TiVSi (#62) | r2SCAN meta-GGA | magnitude of C_Q(V): 3.03 MHz | highest V NQR frequency: 0.648 MHz | V_zz(Si): -2.26 ×10²¹ V/m² | EFG asymmetry parameter η at the Si site: 0.79
Pd3Cu3B (#227) | r2SCAN meta-GGA | magnitude of C_Q(B): 0.120 MHz | highest B NQR frequency: 0.060 MHz
Ba2MgAu3Ge4 (#115) | r2SCAN meta-GGA | magnitude of C_Q(Mg): 3.43 MHz | highest Mg NQR frequency: 1.03 MHz
HfCr3Ge2 (#194) | r2SCAN meta-GGA | magnitude of C_Q(Ge): 23.5 MHz | highest Ge NQR frequency: 3.92 MHz
Li2CaLuF8 (#82) | r2SCAN meta-GGA | magnitude of C_Q(Lu): 754 MHz | highest Lu NQR frequency: 162 MHz
CaMgPd2 (P4/mmm) | r2SCAN meta-GGA | magnitude of C_Q(Mg): 0.623 MHz | highest Mg NQR frequency: 0.187 MHz | V_zz(Pd): 6.66 ×10²¹ V/m² | EFG asymmetry parameter η at the Pd site: 0.72 | magnitude of C_Q(Pd): 106 MHz | highest Pd NQR frequency: 29.5 MHz
ordered Ba0.5Ca0.5RhN (#115) | r2SCAN meta-GGA | magnitude of C_Q(Ca): 0.305 MHz | highest Ca NQR frequency: 0.065 MHz | V_zz(Rh): -13.8 ×10²¹ V/m² | EFG asymmetry parameter η at the Rh site: 0.03 | V_zz(N): -4.78 ×10²¹ V/m² | EFG asymmetry parameter η at the N site: 0.07
β-Cu2V2O7 (C2/c) | r2SCAN meta-GGA | magnitude of C_Q(V): 4.14 MHz | highest V NQR frequency: 0.872 MHz
ordered Ba0.5Sr0.25Ca0.25O (#10) | r2SCAN meta-GGA | magnitude of C_Q(Ca): 1.30 MHz | highest Ca NQR frequency: 0.279 MHz
V3Ga2Al (#65) | r2SCAN meta-GGA | magnitude of C_Q(Al): 7.85 MHz | highest Al NQR frequency: 2.35 MHz
FrNiTiOF5 (#74) | r²SCAN+U | magnitude of C_Q(O): 0.106 MHz | highest O NQR frequency: 0.032 MHz
MnPd8Al2 (#12) | r2SCAN meta-GGA | magnitude of C_Q(Al): 3.68 MHz | highest Al NQR frequency: 1.06 MHz
ScZr2Ni4Ge2Si2 (#71) | r2SCAN meta-GGA | magnitude of C_Q(Zr): 21.4 MHz | highest Zr NQR frequency: 5.92 MHz | V_zz(Ni): 1.57 ×10²¹ V/m² | EFG asymmetry parameter η at the Ni site: 0.66 | magnitude of C_Q(Ni): 6.17 MHz | highest Ni NQR frequency: 3.30 MHz
NiMn2Te2 (Ibam) | r²SCAN+rVV10 | magnitude of C_Q(Mn): 32.3 MHz | highest Mn NQR frequency: 8.94 MHz | V_zz(Te): 10.4 ×10²¹ V/m² | EFG asymmetry parameter η at the Te site: 0.37
Co3CuSb12 (#148) | r2SCAN meta-GGA | magnitude of C_Q(Cu): 2.99 MHz | highest Cu NQR frequency: 1.50 MHz
pyrite-type nickel disulfide | r2SCAN meta-GGA | magnitude of C_Q(S): 34.4 MHz | highest S NQR frequency: 17.2 MHz
SrCu3Ge (#129) | r2SCAN meta-GGA | magnitude of C_Q(Ge): 18.3 MHz | highest Ge NQR frequency: 3.05 MHz
Fe4ZnGe (#12) | r2SCAN meta-GGA | magnitude of C_Q(Ge): 29.5 MHz | highest Ge NQR frequency: 4.92 MHz
potassium tetrabromoplatinate(II) (K2PtBr4) (#123) | r²SCAN+rVV10 | magnitude of C_Q(Br): 296 MHz | highest Br NQR frequency: 148 MHz
Ca2Pd3CuAs4 (#115) | r2SCAN meta-GGA | magnitude of C_Q(Cu): 1.68 MHz | highest Cu NQR frequency: 0.838 MHz
La2Pd2Zn15 (#166) | r2SCAN meta-GGA | magnitude of C_Q(Pd): 50.0 MHz | highest Pd NQR frequency: 15.0 MHz
lithium zirconium chloride (Li2ZrCl6) (#163) | r²SCAN+rVV10 | magnitude of C_Q(Cl): 8.16 MHz | highest Cl NQR frequency: 4.09 MHz
NaTlTcCl6 (P-31c) | r²SCAN+rVV10 | magnitude of C_Q(Cl): 30.4 MHz | highest Cl NQR frequency: 15.3 MHz
CrNiAs (P-62m) | r2SCAN meta-GGA | magnitude of C_Q(Ni): 3.68 MHz | highest Ni NQR frequency: 1.85 MHz
NbPd9Al2 (#123) | r2SCAN meta-GGA | magnitude of C_Q(Al): 0.208 MHz | highest Al NQR frequency: 0.063 MHz
Mg3TiPd2 (#227) | r2SCAN meta-GGA | magnitude of C_Q(Ti): 24.1 MHz | highest Ti NQR frequency: 5.17 MHz | V_zz(Pd): -4.68 ×10²¹ V/m² | EFG asymmetry parameter η at the Pd site: 0.00 | magnitude of C_Q(Pd): 74.7 MHz | highest Pd NQR frequency: 22.4 MHz
SrLaMg4Pt2 (Amm2) | r2SCAN meta-GGA | magnitude of C_Q(La): 43.0 MHz | highest La NQR frequency: 9.08 MHz
MnInWO6 (P42nm) | r²SCAN+U | magnitude of C_Q(In): 50.5 MHz | highest In NQR frequency: 8.09 MHz | V_zz(W): -19.1 ×10²¹ V/m² | EFG asymmetry parameter η at the W site: 0.48
SrPd4In8 (#139) | r2SCAN meta-GGA | magnitude of C_Q(Pd): 65.0 MHz | highest Pd NQR frequency: 19.5 MHz
CaLaIr4Ga4 (P4/mmm) | r2SCAN meta-GGA | magnitude of C_Q(La): 101 MHz | highest La NQR frequency: 21.6 MHz
Ba3Zn2In2Sn4 (#164) | r2SCAN meta-GGA | magnitude of C_Q(In): 85.1 MHz | highest In NQR frequency: 14.2 MHz
V5B2As (I4/mcm) | r2SCAN meta-GGA | magnitude of C_Q(As): 42.3 MHz | highest As NQR frequency: 21.1 MHz